Calculated properties

Formula; Symmetry; Case; Functional; Density of electronic states g(E) within roughly 0.4 eV on either side of the Fermi level [states/eV per atom]
Si6GeC5; Pm; -; PW91; 0.082
ZrTi5N6; P-3m1; neutral vacant N site (site 1 of 3), periodic cell with 48 atoms; PBEsol; 0.394
Hg2STe; R3m; Bi substituting for Te, 1 in 7; PBEsol; 0.174
WMo3Se3Te5; Pm; neutral vacant Te site (site 3 of 5), periodic cell with 24 atoms; PBE; 0.408